Simulation summary

PBEsol on HSE06 geometries run on SiO2 on (11-20) 4H-SiC, Si vacancy with added 2 H (charge -1; spin moment 1 μB; 2.1 Å into the 4H-SiC from the interface; nearest its centre are H at 0.9 Å, H at 0.9 Å and C at 1.8 Å) in a stack (remark: atoms' shifts narrowly missed their lab check; one small model of the interface) finished: initial-state Si 2p binding-energy shift caused by the defect (one atom 3.0 Å from the defect's centre, the lower in value of 2 sorts there) = -0.70 eV, initial-state Si 2p binding-energy shift caused by the defect (one atom 3.0 Å from the defect's centre, the higher in value of 2 sorts there) = -0.59 eV, initial-state O 1s binding-energy shift caused by the defect (one atom 3.1 Å from the defect's centre) = -0.51 eV, initial-state Si 2p binding-energy shift caused by the defect (mean over 2 atoms 3.1 Å from the defect's centre) = -0.54 eV, initial-state Si 2p binding-energy shift caused by the defect (mean over 2 atoms 3.2 Å from the defect's centre, the 3rd highest in value of 3 sorts there) = -0.76 eV, initial-state Si 2p binding-energy shift caused by the defect (one atom 3.2 Å from the defect's centre, the 2nd highest in value of 3 sorts there) = -0.61 eV